Calculations on monoclinic MgO4 [P2/m, #10] with DFT-LDA yield a lowest optical phonon at the zone centre (negative if imaginary) of 26.18 cm⁻¹.
With DFT (PBEsol), we obtain for rhombohedral Mg3N2 [R-3c, #167] a lowest optical phonon at the zone centre (negative if imaginary) of 220.1 cm⁻¹, a mean lattice thermal conductivity at 300 K of 14.85 W/(m K), a lattice thermal conductivity across the c axis at 300 K of 14.44 W/(m K), a lattice thermal conductivity along the c axis at 300 K of 15.67 W/(m K) and a mean lattice thermal conductivity at 300 K with a single isotope of each element of 15.50 W/(m K).
With r2SCAN meta-GGA, we obtain for rhombohedral Rb2AuCl [R3m, #160] a lowest optical phonon at the zone centre (negative if imaginary) of 52.48 cm⁻¹.
Calculations on PdO2F [C2221] with r2SCAN meta-GGA yield a lowest optical phonon at the zone centre (negative if imaginary) of 126.3 cm⁻¹.
Calculations on rhombohedral RbInO2 [R-3m, #166] with DFT (PBEsol) yield a lowest optical phonon at the zone centre (negative if imaginary) of 79.35 cm⁻¹, a mean electronic relative permittivity of 4.123, a mean lattice thermal conductivity at 300 K of 7.186 W/(m K), a lattice thermal conductivity across the c axis at 300 K of 8.235 W/(m K), a lattice thermal conductivity along the c axis at 300 K of 5.088 W/(m K) and a mean lattice thermal conductivity at 300 K with a single isotope of each element of 7.241 W/(m K).
With vdW-DF2, we obtain for cubic In4BiSb3 [P-43m, #215] a lowest optical phonon at the zone centre (negative if imaginary) of 29.25 cm⁻¹.
With HSE06 hybrid DFT, we obtain for orthorhombic Ru3Zn [Pmmm, #47] a lowest optical phonon at the zone centre (negative if imaginary) of 118.8 cm⁻¹.
With PET-OMat-S (machine-learned potential), we obtain for orthorhombic Mg3Pt2Cu [Cmmm, #65] a lowest optical phonon at the zone centre (negative if imaginary) of 64.66 cm⁻¹.
With r2SCAN+D3(BJ), we obtain for cubic LiTaIrAl [F-43m, #216] a lowest optical phonon at the zone centre (negative if imaginary) of 176.5 cm⁻¹, a mean electronic relative permittivity of 18.44, a long-wavelength refractive index (mean over directions) of 4.294 and a birefringence (extraordinary less ordinary index) of 0.000.
Calculations on orthorhombic Hf2PbGeO8 [Cmmm, #65] with r2SCAN meta-GGA yield a lowest optical phonon at the zone centre (negative if imaginary) of 85.57 cm⁻¹, a mean lattice thermal conductivity at 300 K of 14.27 W/(m K) and a mean lattice thermal conductivity at 300 K with a single isotope of each element of 14.34 W/(m K).
Calculations on tetragonal PdAuIn2 [P4/mmm, #123] (5 GPa) with r2SCAN meta-GGA yield a lowest optical phonon at the zone centre (negative if imaginary) of 63.23 cm⁻¹.
With DFT (PBEsol), we obtain for PtSiP2 [P-4m2] a lowest optical phonon at the zone centre (negative if imaginary) of 121.1 cm⁻¹.